Formula	Space group	Case	Functional	Remark	Result
gas-phase dissociative electron attachment e⁻ + CdMe2 → CdMe + CH3⁻	-	-	B2GP-PLYP-D3(BJ)//ωB97X-D3(BJ)	not checked against measurements	thermochemical threshold energy at 0 K 2.65 eV
rutile TiO2	P42/mnm	Li on Ti's site	r²SCAN with HSE06 band edges	the host's gap is unsure; the carriers probably lie mostly on the host's atoms	transition level above valence band (+1/0) 0.46 eV; transition level below conduction band (+1/0) 2.92 eV
O vacancy in the near-interface region of SiO2 on strained Si0.75Ge0.25(001) (matched to Si)	-	3.0 Å deep in the a-SiO2 layer measured from interface 2, bonded to 2 Si	DFT-HSE06	one site in one model	net spin moment (charge state 0) 0.00 μB; shortest distance across the vacancy, Si-Si (charge state 0) 2.62 Å
polar orthorhombic HfO2 (space group 29) with cation-site Sc at 18.8% and compensating O vacancies on 4.69% of the O sublattice	-	σ = 0, Hf26Sc6O61 SQS (one configuration), monodomain, direction 1 = longest axis, direction 3 = +P defined from the fluorite structure	DFT-r2SCAN	not checked against measurements; the polar phase is strongly distorted; a more distorted form of the stress-free polar phase is lower	elastic constant C44 68 GPa; elastic constant C55 48 GPa; elastic constant C66 87 GPa
reaction Rh(acac)(cod)* → Rh(CH3C(O)CHC(CH2)O)(cod)* + H* on Rh(111) precovered with 2.5 CH3 per nm²	-	1.57 nm² cell, acac: acetylacetonate, cod: 1,5-cyclooctadiene	RPBE//rev-vdW-DF2	the layer rearranges into a higher form than its reference, and a lower one may exist; the search may have missed a lower arrangement of the layer; the reactant is unbound in this method, so this means little	activation barrier from the adsorbed reactant 0.61 eV
SiMe3(NHSiMe3) adsorbed on bare α-quartz SiO2(0001), closed by siloxane bridges	-	molecular adsorption, coverage 0.70 nm⁻²	RPBE-D3//r²SCAN+rVV10	not checked against measurements	adsorption energy (negative if bound) -0.56 eV
OH-terminated amorphous HfO2 (6.7 OH nm⁻²)	-	reaction [C6H5N]H* + Hf(NEtMe)4 → [C6H5N]Hf(NEtMe)3* + HNEtMe (Hf(NEtMe)4 = tetrakis(ethylmethylamido)hafnium) at a full inhibitor layer of aniline (bound by aniline + OH* → C6H6N* + H2O; 4.2 per nm²), lateral cell area: 1.19 nm²	ωB97M-V//r²SCAN+rVV10	not checked against measurements; one patch of a glass that a learned potential made	reaction energy (from the separated reactants to the adsorbed products) 1.07 eV; reaction energy (from the separated reactants to the separated products) 0.78 eV
gas-phase dissociative ionization e⁻ + AlCl(NHMe) → AlCl⁺ + NHMe + 2 e⁻	-	-	B2GP-PLYP-D3(BJ)//ωB97X-D3(BJ)	not checked against measurements	thermochemical threshold energy at 0 K 11.34 eV
gas-phase reaction Hf(CH3O)(MeCp)2(CH3) + SiH3OH → Hf(OSiH3)(CH3O)(MeCp)2 + CH4	-	second reactant: a molecular model of a lone silanol, in its smallest model; surface modeled: silica	ωB97X-D3(BJ)	-	activation entropy at 298 K and 1 bar (from separated reactants, singlet path) -208.4 J/(mol K); zero-point contribution to the activation enthalpy (from separated reactants, singlet path) 1.8 kJ/mol
(11-23)[1-100] symmetric tilt grain boundary in AlB2-type TiB2	-	-	DFT-r2SCAN	-	radius of the largest interstitial hole, to the nearest nucleus 1.87 Å
a-Ga-Zn-O (cation ratio Ga:Zn = 1:1)	-	O atom (bonded to 4 Zn; 3.04 Å from the defect) at an O vacancy holding one H (charge +1; as H on metal; the missing O was bonded to 2 Ga and 2 Zn; nearest metals Zn at 1.8 Å, Zn at 2.0 Å, Ga at 2.5 Å, Zn at 3.0 Å and Ga at 3.0 Å)	DFT-r2SCAN	such values missed their lab check; a learned potential made the glass	quadrupole coupling C_Q of ¹⁷O -0.65 MHz; field-gradient asymmetry η 0.43
SiH2(OH)-SiH3 + HO2⁻ reaction in water (Si–Si bond oxidation, silicon cluster model)	-	3 extra explicit H2O, [etchant] = 1 M, multistep oxidation pathway	ωB97M-V/SMD//B3LYP-D4	this method missed its lab check; the change with temperature is unreliable	Gibbs energy barrier at 80 °C (largest rise from the reactants or any minimum reached first) 28.5 kJ/mol; log10 of the Eyring rate per bond in s⁻¹ (80 °C, 1 mol/L of etchant) 8.7
half-Heusler NiZnSb	-	(001)-oriented single crystal, current direction [110], completely diffuse boundary scattering at the surfaces	r²SCAN + a Boltzmann size-effect model	not checked against measurements; its bulk resistivity comes from a calculation that missed its lab check	thin-film resistivity at 295 K (5 nm thick) 16.3 μΩ cm; thin-film resistivity at 295 K (10 nm thick) 12.3 μΩ cm; thin-film resistivity at 295 K (20 nm thick) 10.0 μΩ cm
amorphous InGaZnO4 generated with a cooling rate of 270 K/ps	-	O atom (bonded to 1 In and 2 Ga; 3.17 Å from the defect) at an O vacancy holding one H (charge -1; as H on metal; the missing O was bonded to 2 In and 2 Ga; nearest metals Ga at 1.8 Å, Ga at 2.3 Å, In at 2.5 Å, Zn at 3.4 Å and In at 3.5 Å)	DFT-r2SCAN	such values missed their lab check; a learned potential made the glass; the structure isn't a minimum in HSE06; it may ionize in a larger cell; metals trap two of the electrons, and in HSE06 such forms are almost never as stable as charge +1; includes a lasting rearrangement of the glass	quadrupole coupling C_Q of ¹⁷O 6.09 MHz; field-gradient asymmetry η 0.11
pristine Cu(111)	-	ordered monolayer of the thiol C8H18S (R-SH → RS* + ½ H2, R = octyl), packing density 4.55 molecules/nm², 1 per supercell	BEEF-vdW on rev-vdW-DF2 geometries	not checked against measurements; without the metal adatoms that real thiolates bind	reaction energy per molecule (from the uncoated surface and the gas, negative if favourable) -1.22 eV
the gas-phase reaction SiMe2(OMe)2 → SiMe(OMe)2 + Me	-	-	PBE0-D3(BJ)	-	Si-C distance to the leaving ligand in the reactant 1.856 Å; total Wiberg-Mayer bond order to the leaving ligand 0.85; relaxed force constant of the bond that breaks 302 N/m; Bader charge on the leaving ligand in the reactant -0.70 e; electronic dissociation energy to unrelaxed fragments 440 kJ/mol